Computed values

[r²SCAN] Ag4Sr3Si2 (space group C2/m, monoclinic): plasma frequency ωp = 2.92 eV, r.m.s. Fermi speed = 4.41 ×10⁵ m/s, ρ·λ = 31.2 ×10⁻¹⁶ Ω m², minimum plasma frequency = 0.69 eV, largest intraband plasma frequency = 3.62 eV, electrical resistivity times electron mean free path (ρ·λ) for transport along the best axis = 18.8 ×10⁻¹⁶ Ω m²
[r2SCAN+rVV10] C14H18ClNO3 (space group P-1, triclinic): effective electron mass along a direction 4° from [010] = 6.5 m0, conduction-band effective mass at 8° from the c axis = 9.8 m0
[r²SCAN] Ir2TiMg3 (space group Fd-3m, cubic): Re(ε) at 633 nm = 15, ε2 at 633 nm = 21
[r²SCAN] Ru3La2 (space group Fdd2, orthorhombic): CIE L* = 81, CIE a* = 0.00, b* coordinate in CIELAB colour space = 1, CIELAB chroma C* = 1
[r²SCAN] Sc3PdAl3Ge2 (space group P-62m): Re(ε) at 633 nm = 8.4, ε2 at 633 nm = 22
[r²SCAN] Mn2Pd3Ge (space group C2/m): Mn 3d electron count per atom (filled states) = 5.4, EF-referenced center of mass of the occupied Mn 3d partial DOS = -3.57 eV, Pd 4d electron count per atom (filled states) = 9.4, EF-referenced center of mass of the occupied Pd 4d partial DOS = -3.63 eV, Ge 4s electron count per atom (filled states) = 1.5, EF-referenced center of mass of the occupied Ge 4s partial DOS = -9.29 eV
[r²SCAN] PuK2RbO5 (space group Immm, orthorhombic): electron effective mass = 5.70 m0
[r²SCAN] MoTiMnO6 (space group P42nm, tetragonal): Curie point Tc = 335 K, T_ord (mean field) = 561 K, Weiss constant θ = 102 K, bandwidth of spin-wave excitations = 506 meV, spin stiffness D = 157 meV Å², exchange stiffness coefficient = 3.3 pJ/m